Simulation summary

Task: estimate the PBEsol+DMFT result for Rh2Co3Ni [C2/m] (+1% uniaxial strain along [001]).
Answer: largest lasting moment of a d shell in the paramagnet 0.997 μB, largest instantaneous moment of a d shell 1.715 μB and mass enhancement of the quasiparticles 2.233